Simulation summary

scalar-relativistic CCSD(T) gives an isolated pair of neutral I and Pt atoms (lowest electronic state found, head-on collision, by centre-of-mass energy) (remark: not checked against measurements) a minimum interatomic separation R_min in a collision at 300 eV of 1.028 Å and a minimum interatomic separation R_min in a collision at 1000 eV of 0.770 Å.
scalar-relativistic MP2 predicts that an isolated pair of neutral Cr and Xe atoms (lowest electronic state found, head-on collision, by centre-of-mass energy) (remark: not checked against measurements; less sure, as one determinant describes the pair poorly) has a minimum interatomic separation R_min in a collision at 10 eV of 1.766 Å and a minimum interatomic separation R_min in a collision at 3000 eV of 0.4404 Å.